DFT results

| formula | space group | theory | result |
|---|---|---|---|
| BaPtP₂O₈ | C2/m | r2SCAN | avg. Bader charge (Ba) 1.72 e; avg. Bader charge (Pt) 1.84 e; avg. Bader charge (P) 3.86 e; avg. Bader charge (O) -1.41 e |
| Li2Fe3(P2O7)2 | P21/c | r²SCAN+U | highest spin moment in any atom-centred sphere 3.47 μ_B; mean spin-splitting energy over the uppermost 1 eV of the occupied bands 0.003 eV; avg. spin splitting (CBM to CBM + 1 eV) 0.005 eV; relative energy of the lowest-lying non-altermagnetic spin structure (lowest altermagnet taken as zero) 0.4 meV per magnetic atom |
| Ga₄Cu₅Ca₂ | Fmmm | r2SCAN | ⟨V_Bader⟩(Ca) 14.1 Å3; ⟨V_Bader⟩(Cu) 17.2 Å3; ⟨V_Bader⟩(Ga) 18.3 Å3 |
| K₅CsI₆ | C2/m | r²SCAN+rVV10 | calculated minimum direct band gap with spin-orbit coupling 4.18 eV |
| InIr₂Y₅ | I4/mcm | r2SCAN | Y-4d N(EF) per eV per Y atom 0.94; Ir-5d N(EF) per eV per Ir atom 0.32; In-5s N(EF) per eV per In atom 0.016; In-5p N(EF) per eV per In atom 0.68 |
| CsIOF₄ | Pnma | r2SCAN | distance between the nearest iodine and oxygen atoms 1.75 angstrom; distance between the nearest iodine and fluorine atoms 1.98 angstrom; distance between the nearest cesium and fluorine atoms 3.15 angstrom |
| ZnFe₂Sc₃ | P4/mmm | r2SCAN | real part of the relative permittivity at 633 nm -1.6; absorptive part ε2 of the complex permittivity for 633 nm light 15 |
| C13H14OS | P-1 | r²SCAN+rVV10 | avg. Bader charge (C) 0.04 e; avg. Bader charge (H) 0.04 e; avg. Bader charge (O) -1.16 e; avg. Bader charge (S) 0.11 e |